{"formula": "monoclinic ZrO2", "sg": "P21/c", "case": "F on O's site next to Ti on Zr's site, charge 0, spin 1/2, on the O site with 3 Zr at a mean 2.09 Å, about C1 symmetry, nucleus: Zr with 7 O at 2.07 to 2.26 Å, 3.41 Å from the atom with the most spin", "xc": "HSE06 hybrid DFT", "remark": "hardly checked against measurements for such a metal; the isotropic part lacks core polarization", "axial hyperfine parameter b of ⁹¹Zr (defined by A∥ = a + 2b) [MHz]": 0.22}